{"compound": "Cd5S3SeTe", "space_group": "Imm2", "method": "MACE-MPA-0 (machine-learned potential)", "formation energy [eV per atom]": -0.6}
{"compound": "SSeTi", "system": "two-dimensional structure", "method": "PET-OMAD-S (machine-learned potential)", "remark": "without LO-TO splitting", "highest zone-center phonon frequency [cm⁻¹]": 366}